First-principles data

Within r2SCAN fit to orders, Monte Carlo, AuCrSeS (R3m, #160) (transition: Néel) is found to have a T_N (fit to magnetic configurations) of 77 K. CdSc2S4 (Fd-3m) (temperature: 300, grain: 50) was studied in r²SCAN, where its four-phonon scattering fraction for heat-carrying modes at 300 K from the Boltzmann transport equation with r2SCAN equals 7 %, its phonon mean-free-path at a normalised accumulated thermal conductivity of 0.5 at 300 K (Peierls–Boltzmann equation, r²SCAN) equals 112.0 nm and its κ<sub>L</sub>/κ<sub>L</sub>,bulk for a grain size of 50 nm (r2SCAN, 300 K) equals 43 %. GaAl<sub>4</sub>Sb<sub>5</sub>O<sub>20</sub> (C2/m, #12) was studied in r2SCAN, averaged at 300 K, where its direction-averaged hole mass equals 1.41 m_e. Within r²SCAN, Cs<sub>2</sub>HF (P4/mmm, #123) is found to have a volume per atom of 25.3 Å³ per atom. Within r²SCAN, ThHf<sub>2</sub>B<sub>6</sub> (P6/mmm, #191) is found to have a net spin moment of 0.00 μB/atom. BaCu<sub>2</sub>O<sub>2</sub> (Fmmm, #69) was studied in r²SCAN, where its enthalpy of formation equals -1.38 eV per atom. Within r2SCAN, of the electrons alone, at long wavelengths, La2O(IO3)(IO4) (Pca21) is found to have an index of refraction (n) of 2.066 and an optical anisotropy Δn of 0.073. RuIrP (F-43m, #216) (wavelength: 450, thickness: 10) was studied in PBEsol, for the best-conducting or the mean polarisation, where its lowest plasmon energy (best-conducting or mean polarization) equals 21.55 eV. Within r2SCAN, of the electrons alone, at long wavelengths, SrGe<sub>2</sub>Se<sub>3</sub> (P-3m1, #164) is found to have an optical anisotropy Δn of 0.689 and an index of refraction (n) of 3.670. Within r2SCAN+rVV10, from the optical spectrum, AcTe<sub>2</sub>F (Amm2, #38) is found to have a free-carrier plasma frequency ω<sub>p</sub> of 5.23 eV. KHg<sub>2</sub>Tl<sub>2</sub> (I4/mmm, #139) was studied in PBEsol with the coupling to phonons, where its Sommerfeld coefficient equals 16.98 mJ/(mol K²). TiVRe<sub>2</sub> (Fm-3m, #225) was studied in r2SCAN, quasi-harmonic to first order, where its mean linear thermal expansion coefficient at 300 K from r2SCAN equals 5.4 10⁻⁶/K, its r2SCAN average linear TEC in the range 300–1000 K equals 5.8 10⁻⁶/K and its Grüneisen γ (300 K, r²SCAN) equals 1.64. Na<sub>3</sub>LaS<sub>3</sub> (I4<sub>1</sub>32, #214) was studied in r²SCAN, where its volume per atom equals 28.2 Å³ per atom. SrHg2Al2 (I4/mmm) was studied in r2SCAN, from the optical spectrum, where its free-carrier plasma frequency ω<sub>p</sub> equals 5.73 eV. NbBrCl<sub>3</sub> (C2/m, #12) was studied in r2SCAN+rVV10, where its enthalpy of formation equals -1.48 eV per atom. LuCuSe<sub>2</sub> (Pnma, #62) was studied in r2SCAN+D4, where its enthalpy of formation equals -1.35 eV per atom.